(001)-oriented polar orthorhombic Hf<sub>0.5</sub>Zr<sub>0.5</sub>O<sub>2</sub> (space group Pca2_1) between short-circuited titanium-terminated TiN(111) electrodes (8 cation planes thick, ordered alloy, rock-salt TiN strained to fit the film, abrupt single-domain model, polarization counted from cubic fluorite, with V in place of all the outermost cations and 1/2 O added for each outermost cation at its top interface, polarized toward the top interface, planes counted from the interface that the polarization points away from) was studied in r2SCAN+rVV10 (remark: not checked against measurements), where its g(E<sub>F</sub>) for cation layer 7 equals 0.039 per eV per cation and its g(E<sub>F</sub>) for cation layer 8 equals 1.1 per eV per cation.